DFT results

We ran DFT-HSE06 on the fluorine-yttrium pair (F_{O}–Y_{Zr}) in m-zirconium dioxide (in its lowest form at each charge) (remark: the supercell may bias an open shell's anisotropy; not checked against measurements) and found that its dΔE_f/dε for (001) in-plane biaxial strain (positive in tension), q = +1, ε_F = 0 at the VBM is -93 meV/% and its dE^f/dε under [100] uniaxial tension, charge state +1, E_F = E_V is -24 meV/%.
When iron at the germanium position (Fe_{Ge}) in rutile germania (space group No. 136) (in its lowest form at each charge) is calculated with DFT-HSE06 (remark: the supercell may bias an open shell's anisotropy; not checked against measurements), the formation energy sensitivity to equibiaxial tensile strain in the (001) plane for the defect with charge 0, ∂E_form/∂ε is 50 meV/% and the ∂E_form/∂ε for [100] uniaxial loading with free lateral relaxation, tensile strain positive, charge 0 is 14 meV/%.